ferroelectric TaLiO3 [R3c], Au incorporated on the Li sublattice (Au_Li), chemical potentials referenced to the elemental phases by HSE (remark: not checked against measurements) => formation energy with Fermi level in mid gap 5.89 eV, most stable charge with Fermi level in mid gap 0.00 e, formation energy with Fermi level at valence band top (charge +4) -2.22 eV, formation energy with Fermi level at valence band top (charge +2) 1.42 eV, formation energy with Fermi level at valence band top (charge 0) 5.89 eV
non-crystalline SiO2 carrying 4.1 fluorine atoms per nm² of surface, N atom (bonded to 2 C and Hf, and to Si of the surface) of intact adsorbed HfCp(NMe2)3, coverage = 0.69/nm2 by HSE06 ΔSCF on r²SCAN+rVV10 geometries (remark: not checked against measurements; one small patch, and a learned potential made the glass; the surface is metastable, as it has a lower form) => core-level N 1s binding-energy shift (relative to N bonded to 2 C and Hf in gaseous HfCp(NMe2)3, a mean over 3 such atoms) 2.21 eV
amorphous In-Ga oxide (In:Ga = 1:5), O atom (bonded to 3 Ga at 1.81 to 2.06 Å), defect-free, quenched sample 3 by r²SCAN (remark: such values missed their lab check; a learned potential made the glass) => quadrupole coupling C_Q of ¹⁷O 5.18 MHz, field-gradient asymmetry η 0.34
amorphous Ga-Zn mixed oxide with a molar Ga-to-Zn ratio of 5:1, O atom (bonded to 3 Ga; 2.79 Å from the defect) at an O vacancy (charge +2; the missing O was bonded to 3 Ga; nearest metals Ga at 1.8 Å, Ga at 2.0 Å, Ga at 2.4 Å, Ga at 3.2 Å and Ga at 3.2 Å) by r²SCAN (remark: such values missed their lab check; a learned potential made the glass) => quadrupole coupling C_Q of ¹⁷O 6.49 MHz, field-gradient asymmetry η 0.12
GaN, B–Fe defect pair (B_Ga–Fe_Ga), charge +1, spin 3, about C1 symmetry, nucleus: Fe with 4 N at 1.94 to 2.06 Å, part of the defect and with the most spin by HSE (remark: transition-metal guests' couplings missed their lab check; a state with opposed spins is lower; not HSE06's ground state; the orbital term is left out, and may be large) => isotropic ⁵⁷Fe hyperfine coupling a -12.8 MHz, axial ⁵⁷Fe hyperfine coupling b (A∥ = a + 2b) -0.15 MHz
otherwise bare AlSb(110), reaction AsH3(g) + Cl* → AsH2* + HCl(g) (exchange with a surface group; the molecule's H atom bonds to the surface group's Cl atom, and the rest of the molecule stays on the surface) at a surface Al atom, adjacent Sb-H group, surface supercell of 1.61 nm² by r²SCAN+rVV10 (remark: not checked against measurements; a lower path may exist; no saddle was found; the barrier may be largely the molecule's release from another site) => activation barrier (from the adsorbed state) 2.20 eV
h-BN [P63/mmc], C on N's site next to C on N's site, at the measured lattice, charge +1, spin 1/2, about C2v symmetry, nucleus: B with 3 N at 1.43 to 1.46 Å, 2.92 Å from the atom with the most spin, mean of 2 alike by HSE (remark: in a test radical the isotropic part was over 25% off the all-electron value) => isotropic ¹¹B hyperfine coupling a -3.27 MHz, axial ¹¹B hyperfine coupling b (A∥ = a + 2b) -0.65 MHz
reaction Al(N(CH3)2)3* → Al(N(CH3)2)2* + N(CH3)2* on Al/Ni-terminated NiAl(110) precovered with 12.2 Al per nm², lateral cell area: 1.64 nm² by harmonic transition-state theory on RPBE//rev-vdW-DF2 (remark: may be too fast, as any rise to the separated fragments isn't counted) => log10 of the forward rate constant in s⁻¹ (200 °C) 5.5, log10 of the forward rate constant in s⁻¹ (300 °C) 6.6, log10 of the forward rate constant in s⁻¹ (400 °C) 7.5, log10 of the reaction probability per collision from the gas (300 °C) -7.6
monoclinic HfO2 [P2_1/c], Mg–Li defect pair (Mg_Hf–Li_i), charge 0, spin 1/2, about C1 symmetry, nucleus: O with 1 Li at 2.18 Å, 2 Hf at 2.18 to 2.25 Å and 1 Mg at 2.26 Å, with the most spin by PBEsol on HSE06 geometries (remark: this charge is never the stable one) => isotropic ¹⁷O hyperfine coupling a -19.3 MHz, axial ¹⁷O hyperfine coupling b (A∥ = a + 2b) -78.2 MHz, quadrupole coupling eQVzz/h of ¹⁷O -8.55 MHz, net spin on the atom (in its Voronoi cell) 0.533 electrons
ZnGaInO4 [P2/m], F–F defect pair (F_O–F_i), cation-ordered structure, O site coordinated by 2 Ga + 2 Zn, average distance 1.99 Å, total magnetic moment 2 μB for q = +2 and 1 μB for q = +1, metastable configuration for q = +1 by HSE (remark: from an extrapolated curve; such values missed their lab check) => relaxation energy (charge +2, from the geometry of charge +1) 1.09 eV, Huang Rhys factor (charge +2, from the geometry of charge +1) 35
O vacancy near the interface of SiO2 on Si0.5Ge0.5(001) strained to Si, 5.7 Å into the amorphous SiO2 from interface 1, total charge 0, reaction: Si-Si + HF → Si-F + H-Si by r²SCAN+rVV10 (remark: one path at one site in one model; not checked against measurements) => energy of the transition state relative to the neutral site alone and HF in the gas 1.02 eV, energy of the final state relative to the neutral site alone and HF in the gas -2.71 eV
Mg substituting for Si at the (011) twin boundary in MnP-type NiSi, 1.51 solute atoms per nm² by r²SCAN + Landauer transport (remark: this method missed its lab check on pure metals' clean boundaries; the solute hardly binds there; the solute's site lies off the boundary plane; may not be converged) => specific resistance added to the clean boundary's 0.4 fΩ m², specific resistance 2.24 fΩ m², mean electron reflection probability 55.8 %, Landauer conductance per area 0.2489 ×10¹⁵ S/m²